Q: What does DFT (PBEsol) give for the (001) FeSi-type PtAl surface (thickness t = 7.4 Å) (remark: doubtful: it includes the strain energy of another functional's geometry)?
A: The surface energy γ is 1.79 J m-2.

Task: estimate the DFT (PBE) result for the (11-20) WMoN2 surface [P3m1, no. 156] (thickness t = 7.2 Å) (remark: doubtful: it includes the strain energy of another functional's geometry).
Answer: surface energy γ 1.26 J m-2

Q: What does DFT (PBE) give for the (0001) lutetium surface [P63/mmc, no. 194] (thickness t = 21.9 Å)?
A: The surface energy γ is 1.17 J m-2.

Task: estimate the DFT (PBE) result for the (0001) quartz-type germania surface (thickness t = 5.7 Å) (remark: doubtful: it includes the strain energy of another functional's geometry).
Answer: surface energy γ 1.66 J m-2

Task: estimate the DFT (PBE) result for the (100) CeGa2Al2 surface [I4/mmm, no. 139] (thickness t = 4.2 Å).
Answer: surface energy γ 1.02 J m-2

Task: estimate the DFT (PBE) result for the (010) Sc2TiSiO7 surface [Cm, no. 8] (thickness t = 13.0 Å) (remark: doubtful: it includes the strain energy of another functional's geometry).
Answer: surface energy γ 1.19 J m-2

Q: What does DFT (PBE) give for the (10-10) wurtzite indium(III) antimonide surface (thickness t = 12.2 Å)?
A: The surface energy γ is 0.31 J m-2.

Task: estimate the PET-OMat-S (machine-learned potential) result for the (001) iron trigallide surface [P42/mnm, no. 136] (thickness t = 16.5 Å).
Answer: surface energy γ 1.51 J m-2